Calculated properties

According to harmonic transition-state theory on optB88-vdW//rev-vdW-DF2, the elementary step SiHCl3* + * → SiCl3* + H* on C54-TiSi2(111) with Si termination (remark: the same calculation in rev-vdW-DF2 missed its lab check on barriers; an earlier saddle may be higher; only an estimate, as no saddle converged) has a log10 of the reverse rate constant in s⁻¹ at 300 °C, per site at unit coverages of 6.5 and a common logarithm of the reaction probability per molecule striking the surface from the gas at 300 °C of -0.5.

According to r2SCAN+rVV10//rev-vdW-DF2, the dissociation of adsorbed N2H4 into adsorbed NH2NH and H on NH-precovered Ru(0001) (5.9 NH per nm²) (1.02 nm² cell) (remark: the same calculation in rev-vdW-DF2 missed its lab check on clean surfaces' barriers) has a forward activation barrier from the adsorbed reactant of 0.75 eV, a reverse activation energy relative to the separately adsorbed products of 1.38 eV and a change in apparent activation energy relative to the clean surface, both measured from the gas phase of 0.35 eV.

According to LAK on r2SCAN geometries, a Ga atom (bonded to 4 O; 3.41 Å from the defect) at an O vacancy holding one H (charge +1; as H on metal; the missing O was bonded to 2 Ga and 2 Zn; nearest metals Zn at 1.6 Å, Zn at 2.2 Å, Ga at 2.3 Å, Ga at 2.6 Å and Ga at 3.5 Å) in amorphous InGaZnO4 cooled from the melt at 3 K/ps (remark: such values missed their lab check; a learned potential made the glass) has a ⁷¹Ga NMR quadrupolar coupling parameter C_Q of 8.3 MHz.

At the ωB97M-V/SMD//B3LYP-D4 level, the second transition state in the aqueous cleavage of the Si-Si bond of SiH2(SiH3)-SiH3 (a cluster model of silicon) by HF with acetic acid (3 further explicit waters, etchant at 1 mol/L, its parts already together, associative path; at this point: Si-Si breaks and H transfer) shows a WBI(Si–Si_leaving) of 0.17, a net atomic charge of the silicon centre from intrinsic atomic orbitals of 0.82 e and a q_IAO(leaving Si) of -0.06 e.

According to r2SCAN ΔSCF on r2SCAN+rVV10 geometries, a C atom (bonded to H, O and 2 C) of intact adsorbed iPrOH on amorphous SiO2 after drying, with 1.4 free OH/nm² and exposed, strained Si centers (coverage 0.69 per nm²) (remark: not checked against measurements; one small patch, and a learned potential made the glass; the surface is metastable, as it has a lower form; at best metastable, as a reacted form is lower) has a core-level C 1s binding-energy shift (relative to C bonded to H, O and 2 C in gaseous iPrOH) of 1.37 eV, an initial-state part of the C 1s shift (relative to C bonded to H, O and 2 C in gaseous iPrOH) of 2.18 eV and a final-state (screening) part of the C 1s shift (relative to C bonded to H, O and 2 C in gaseous iPrOH) of -0.81 eV.

According to a collision-limit estimate on r2SCAN-D4//PBE0-D3(BJ), the gas-phase reaction [GaH2Et]2 → 2 GaH2Et (remark: not checked against measurements) has a log₁₀ of the upper-bound high-pressure-limit rate coefficient in s⁻¹ at 200 °C of 6.8, a log₁₀ of the upper-bound high-pressure-limit rate coefficient in s⁻¹ at 300 °C of 9.1 and a log₁₀ of the upper-bound high-pressure-limit rate coefficient in s⁻¹ at 400 °C of 10.7.

According to r2SCAN+rVV10, the etch step (*N)2(*NH)Si(OH) + HF(g) → (*N)2SiF(OH)···*NH2 (HF adding across the Si-N back bond (to *NH), with a neighbouring group of the surface as the proton's relay) on OH/NH-terminated β-Si3N4(0001) (6.0 OH/nm², 6.0 NH/nm²) (1.50 nm² cell) (remark: this method missed its lab check on barriers; the surface is metastable, as it has a lower form) has an E(TS) − E(adsorbed reactants) of 1.06 eV, a transition-state energy minus the sum of the isolated reactant energies of 0.47 eV and a reverse barrier of 0.15 eV.

According to HSE06-D3(BJ)//r2SCAN+rVV10, the reaction B(C2H5)3(g) + H* → B(C2H5)2* + C2H6(g) (exchange with a surface group; the molecule's C atom bonds to the surface group's H atom, and the rest of the molecule stays on the surface) at a surface N adatom on H-covered GaN(0001)-2×2 with N adatoms (1.05 nm² cell) (remark: not checked against measurements; a higher saddle may lie on the way) has an activation energy from an intermediate of 1.68 eV, a ΔE‡ measured from the infinitely separated reactants of -0.90 eV and a ΔE‡_rev (referenced to an intermediate) of 1.80 eV.

According to rev-vdW-DF2, MoO(C2H4)Cl3 adsorbed on the Mo(110) surface (remark: some starts fell apart, so it may be short-lived) has a Mo-O bond length of the adsorbed species of 2.17 Å.

At the B2GP-PLYP-D3(BJ)//ωB97X-D3(BJ) level, the gas-phase ion-pair formation e⁻ + TaH2Cl2 → TaHCl2⁺ + H⁻ + e⁻ (remark: not checked against measurements) shows a thermodynamic threshold (T = 0 K) of 10.19 eV.

According to LAK on r2SCAN geometries, rhombohedral (R3m) InGaZnO4 in which 6.25% of the Ga is replaced by Ge ([Ge] = 7.7×10²⁰ cm⁻³) (crystal with Ga and Zn in separate layers, periodic array of neutral dopants, at the undoped r2SCAN lattice, no spin-orbit coupling) (remark: the same calculation in HSE06 missed its lab check) has a Fermi energy referenced to the VBM of 2.906 eV, a doping-induced increase in optical bandgap of 0.936 eV, an optical effective mass of the conduction electrons of 0.390 m0 and a Drude plasma frequency of 1.65 eV.

At the DFT-r2SCAN level, boron in an interstitial position in monoclinic HfO2 (net spin 0 μB at charge -1 and 1 μB at charge -2) (remark: one charge is never the lowest (negative U); from an extrapolated curve; such barriers missed their lab check, and real ones can be far lower) shows a classical electron capture barrier at charge -1 from the configuration coordinate diagram of 0.23 eV and an activation barrier for capture of an electron at charge -1, Marcus model of 0.23 eV.

At the scalar-relativistic r2SCAN level, the isolated neutral Al–Ru diatomic system (lowest electronic state found, the interaction energy over the bare nuclei's repulsion) (remark: not checked against measurements) shows a Coulomb screening factor for atoms 0.2 Å apart of 0.253, a Coulomb screening factor for atoms 0.25 Å apart of 0.194, a Coulomb screening factor for atoms 0.3 Å apart of 0.152, a Coulomb screening factor for atoms 0.35 Å apart of 0.123, a Coulomb screening factor for atoms 0.4 Å apart of 0.101 and a Coulomb screening factor for atoms 0.45 Å apart of 0.0820.

At the RPBE ΔSCF on r2SCAN+rVV10 geometries level, a surface Ti atom (bonded to 5 N, and to C of the adsorbate; level with the adsorbate-free surface's top heavy atom) beside intact adsorbed hexafluoroacetylacetone (enol) on bare, unpassivated (100) TiN (coverage 0.86 per nm²) (remark: its lab check passed, but had no case like this; its calibration, in a metal, may not carry over; at best metastable, as a reacted form is lower) shows a Ti 2p3/2 core-level binding energy (CLBE, Fermi-level reference, aligned to one measured peak) of 454.91 eV.

According to harmonic transition-state theory on rev-vdW-DF2, CH2NH(a) → CH2N(a) + H(a) on the W(110) facet (remark: this method missed its lab check on barriers) has a log10 of the rate constant of the forward reaction in s⁻¹ at 200 °C of 3.6, a log10 of the rate constant of the forward reaction in s⁻¹ at 300 °C of 5.3, a log10 of the rate constant of the forward reaction in s⁻¹ at 400 °C of 6.6, a log10 of the reverse rate constant in s⁻¹ at 300 °C, per site at unit coverages of -0.8 and a common logarithm of the reaction probability per molecule striking the surface from the gas at 300 °C of 0.0.

At the transition-state theory on rev-vdW-DF2//r2SCAN+rVV10 level, B2H6 adsorbed on Si(110) covered by a monolayer of hydrogen (one atom bound to each uppermost Si) (1.25 nm² cell, gas at 10 Pa) (remark: not checked against measurements) shows a log10 of the equilibrium fractional coverage of the molecular (non-dissociated) precursor state at 250 °C, ignoring its reactions of -8.8.